DFT results

V3Cr4 [R-3], Ta substituting for V, 1 in 12 / N12 (remark: doubtful: it includes the strain energy of another functional's geometry) / substitutional energy 0.45 eV